Compound	System	Functional	Remark	Result
MoOBr2(a) → MoOBr(a) + Br(a) on the Si-terminated (110) face of Mo3Si	-	r2SCAN+rVV10//rev-vdW-DF2	this method puts whole depositions too far uphill	reaction energy relative to isolated adsorbed species, without coadsorbate interactions 0.08 eV
2×1-reconstructed Si(001), otherwise H-terminated	reaction SiH2Cl* → SiH* + HCl(g) (elimination from an adsorbed fragment; the group's Cl leaves with one of its own H atoms) at the two atoms of one dimer (Ge-SiH2Cl and Ge-H), 2.36 nm² cell	ωB97M-V//r2SCAN+rVV10	not checked against measurements	energy of reaction to the separated products 2.84 eV; reaction energy ΔE before by-product desorption, products adsorbed 2.65 eV; energy of desorption of the gaseous product 0.20 eV
reaction Ir(hfac)(CO)2* → Ir(CF3C(O)CC(CF3)O)(CO)2* + H* on Ir(211)	hfac: hexafluoroacetylacetonate	r2SCAN+rVV10//rev-vdW-DF2	this method puts whole depositions too far uphill	reaction energy relative to isolated adsorbed species, without coadsorbate interactions -0.19 eV
a-SiO2 (4.1 OH/nm²)	reaction O-H* + Hf(NMe2)4 → O-Hf(NMe2)3* + HNMe2 (Hf(NMe2)4 = tetrakis(dimethylamido)hafnium) at a full inhibitor layer of butyl(dimethylamino)dimethylsilane (bound by SiMe2(nBu)(NMe2) + H* → SiC6H15* + C2H7N; 2.1 per nm²), less one molecule per cell,, 1.45 nm² cell	HSE06-D3(BJ)//r2SCAN+rVV10	not checked against measurements; one patch of a glass that a learned potential made; the slab has a lower form	reaction energy before product desorption, relative to the separated reactants -2.07 eV; energy of the separated products relative to the separated reactants -1.75 eV
surface reaction CH3C(O)CC(CH2)O* + O* ⟶ CH3C(O)CC(CH)O* + OH* on the Mo(110) slab	-	optB88-vdW//rev-vdW-DF2	not checked against measurements	reaction energy relative to isolated adsorbed species, without coadsorbate interactions 1.05 eV
a-Ta2O5 (4.7 OH/nm²)	reaction O-H* + Ru(EtCp)2 → O-Ru(EtCp)* + EtCpH (Ru(EtCp)2 = bis(ethylcyclopentadienyl)ruthenium) at a full inhibitor layer of bis(dimethylamino)dimethylsilane (bound by SiMe2(NMe2)2 + H* → SiC4H12N* + C2H7N; 3.1 per nm²), less one molecule per cell,, 1.27 nm² cell	r2SCAN+rVV10	not checked against measurements; one patch of a glass that a learned potential made; the slab has a lower form	reaction energy before product desorption, relative to the separated reactants 0.66 eV; energy of the separated products relative to the separated reactants 2.03 eV
bare W(110) surface	reaction C2H5S* → C2H4 + SH* at a full inhibitor layer of diethyl sulfide (bound by Et2S → C2H5S* + C2H5*; 2.7 per nm²), 1.48 nm² cell	rev-vdW-DF2//r2SCAN+rVV10	r2SCAN+rVV10 missed its lab check on layers' densities and losses	reaction energy including product desorption 1.60 eV
the reaction Al(CH3)* + H* → Al* + CH4* on Al-terminated Al3Ta(110)	-	RPBE//rev-vdW-DF2	this method puts whole depositions too far uphill	reaction energy relative to isolated adsorbed species, without coadsorbate interactions -0.72 eV